orthorhombic CsZn2AlTe4 in C2221 | HSEsol | net magnetization: 0.00 μB/atom
TiVGeSi3 in C2 | GGA-PBEsol | net magnetization: 0.00 μB/atom
rhombohedral Ag3RhS3 in R-3c | HSE | net magnetization: 0.00 μB/atom
monoclinic LiCdSiO3(OH) in P21 | r2SCAN+D4 | net magnetization: 0.00 μB/atom
rhombohedral Ti3Fe5Ge2 in R-3m | r²SCAN | net magnetization: 0.00 μB/atom
anti-Ruddlesden-Popper Sr4Sb2O in I4/mmm | r²SCAN | net magnetization: 0.00 μB/atom
Ti2Ta2C2Bi in P63/mmc | r²SCAN | net magnetization: 0.00 μB/atom
monoclinic Ca3WO6 in P21/c | HSEsol | net magnetization: 0.00 μB/atom
monoclinic HfTiNb2C4 in P2/m | r²SCAN | net magnetization: 0.00 μB/atom
hexagonal CsTa16C8P4S8 in P-6m2 | r²SCAN | net magnetization: 0.00 μB/atom
orthorhombic LaRu2AsN in Cmcm | r²SCAN | net magnetization: 0.00 μB/atom
V5O9 in C2/m | r²SCAN | net magnetization: 0.50 μB/atom